First-principles data

| crystal | case | functional | remark | separation between the scandium atom and each of its 4 nearest carbon atoms [Å] | spring constant along the Sc–C axis for each of the 4 nearest C atoms [eV/Å²] |
|---|---|---|---|---|---|
| diamond (C) | substitutional scandium (Sc$_{C}$), defect charge of -1 | HSE06 hybrid DFT | from a small supercell, whose images affect the defect strongly | 1.88 | 29.3 |
| zinc-blende SiC | scandium substituting for silicon (Sc$_{Si}$), defect charge of -1 | r2SCAN meta-GGA | - | 2.11 | 11.1 |